- Ag3Pb3AuSb (Pmm2, #25): PBEsol density of states within about 0.4 eV of the Fermi energy 0.396 states/eV per atom
- WZr2MoSe8 (Pmm2, #25): rev-vdW-DF2 density of states within about 0.4 eV of the Fermi energy 0.577 states/eV per atom, mixing enthalpy with respect to Pmm2 WMo3Se8 and Pmm2 WZr3Se8 50.45 meV per atom
- Sn2SSeTe2 (P3m1), neutral Te vacancy (site 2 of 2), 24-atom cell: LDA density of states within about 0.4 eV of the Fermi energy 0.354 states/eV per atom
- Pb2Si3Ge5 (I-4m2, #119): PBEsol density of states within about 0.4 eV of the Fermi energy 0.129 states/eV per atom
- Nb3MoCrN5 (P3m1, #156), sulfur atom occupying a nitrogen lattice site (site 3 of 5), dopant: S, 5%: PBE density of states within about 0.4 eV of the Fermi energy 0.457 states/eV per atom
- Ta2WMoC4 (Amm2, #38), neutral tungsten-on-tantalum antisite defect (site 1 of 2), supercell of 24 atoms: revPBE density of states within about 0.4 eV of the Fermi energy 0.480 states/eV per atom
- CSi3 (P-4m2), neutral Si-on-C antisite, 32-atom cell: LDA density of states within about 0.4 eV of the Fermi energy 0.133 states/eV per atom
- CuCdAsBr, 2D form: PBEsol density of states within about 0.4 eV of the Fermi energy 0.271 states/eV per atom
- WTiMo2Te8 (P3m1, #156): r2SCAN density of states within about 0.4 eV of the Fermi energy 0.244 states/eV per atom
- SnGe (Pmma, #51): LDA density of states within about 0.4 eV of the Fermi energy 0.084 states/eV per atom
- SnSi4Ge5 (Cm, #8): GFN1-xTB (tight binding) density of states within about 0.4 eV of the Fermi energy 0.079 states/eV per atom
- Sn2Si3C2Ge3 (Cm, #8): LDA density of states within about 0.4 eV of the Fermi energy 0.188 states/eV per atom
- RuCo2PtAl4 (Cmmm, #65), in-plane biaxial strain of -1.5%, (001)-oriented, i.e. {100} in the tetragonal setting: TPSS density of states within about 0.4 eV of the Fermi energy 0.320 states/eV per atom
- Co2NiSn2S2 (C2/m, #12): PBEsol density of states within about 0.4 eV of the Fermi energy 0.665 states/eV per atom, spin polarization near the Fermi level 0.29 %, largest local spin magnetic moment μ_spin 0.081 μB, mixing enthalpy with respect to R-3m Ni3Sn2S2 and R-3m Co3Sn2S2 16.25 meV per atom
- Ta4NbN5 (P-6m2, #187): PBEsol (remark: doubtful: the average over energy may be far from the value at the Fermi level itself, and can even change the other way) density of states within about 0.4 eV of the Fermi energy 0.075 states/eV per atom
- Nb2VMoO6 (R3, #146): PBE density of states within about 0.4 eV of the Fermi energy 0.409 states/eV per atom, spin polarization near the Fermi level -18.49 %, largest local spin magnetic moment μ_spin 1.714 μB
- Ga5N2P2As (R3m): LDA density of states within about 0.4 eV of the Fermi energy 0.067 states/eV per atom
- Ti3NbN4 (R-3m), Hf substituting for Nb, 1 in 4: LDA density of states within about 0.4 eV of the Fermi energy 0.391 states/eV per atom
- Li4In2AlAs (C2/m, #12): PBEsol density of states within about 0.4 eV of the Fermi energy 0.276 states/eV per atom
- LiRuZn2 (Fm-3m, #225), neutral ruthenium-on-lithium antisite defect, supercell of 32 atoms: r2SCAN density of states within about 0.4 eV of the Fermi energy 0.560 states/eV per atom
- MoSi4C5 (P3m1, #156), neutral vacancy on the molybdenum sublattice, supercell of 40 atoms: LDA (remark: doubtful: the average over energy may be far from the value at the Fermi level itself, and can even change the other way) density of states within about 0.4 eV of the Fermi energy 0.175 states/eV per atom
- Ti5Al2C3 (R-3m, #166): SCAN density of states within about 0.4 eV of the Fermi energy 0.323 states/eV per atom
- Sn4As3 (R-3m, #166): LAK density of states within about 0.4 eV of the Fermi energy 0.258 states/eV per atom
- IrCo3 (P-6m2, #187): revPBE density of states within about 0.4 eV of the Fermi energy 1.127 states/eV per atom, spin polarization near the Fermi level -27.36 %, largest local spin magnetic moment μ_spin 1.794 μB
- NaCl-type HfC, scandium atom occupying a hafnium lattice site, 1 out of 16: PBE density of states within about 0.4 eV of the Fermi energy 0.151 states/eV per atom
- TaTi2Se6, phosphorus atom occupying a selenium lattice site (next to 3 Ti) in a sheet, dopant: P, 16.7%: PBEsol density of states within about 0.4 eV of the Fermi energy 0.313 states/eV per atom
- CrVO3 (R3c), neutral V vacancy, 40-atom cell: PBEsol density of states within about 0.4 eV of the Fermi energy 0.447 states/eV per atom, spin polarization near the Fermi level -68.18 %, net spin magnetic moment per cell 13 μB, largest local spin magnetic moment μ_spin 2.103 μB
- hcp Co (P63/mmc), Zn substituting for Co, 4.17% Zn: r2SCAN density of states within about 0.4 eV of the Fermi energy 0.774 states/eV per atom, spin polarization near the Fermi level -68.14 %, net spin magnetic moment per cell 39.86 μB, largest local spin magnetic moment μ_spin 1.880 μB
- Au2Mg (I4/mmm, #139), zinc atom occupying a magnesium lattice site, dopant: Zn, 20%: AM05 density of states within about 0.4 eV of the Fermi energy 0.291 states/eV per atom
- K4PCl (R-3m, #166): PBE+D3 (remark: doubtful) density of states within about 0.4 eV of the Fermi energy 0.153 states/eV per atom
- ScIrAs (P-62m, #189), sulfur atom occupying an arsenic lattice site (next to 6 Ir and 3 Sc), dopant: S, 16.7%: r2SCAN density of states within about 0.4 eV of the Fermi energy 0.385 states/eV per atom
- Li2Sr (Fd-3m), Na substituting for Sr, 1 in 16: PBEsol density of states within about 0.4 eV of the Fermi energy 0.777 states/eV per atom